Calculated properties

monoclinic Si₇C₃Ge₄ (Cm), V_Si⁰ center (site 7 of 7), vs. pure elements, 42 atoms/cell
functional: DFT-r2SCAN
E_f: 1.57 eV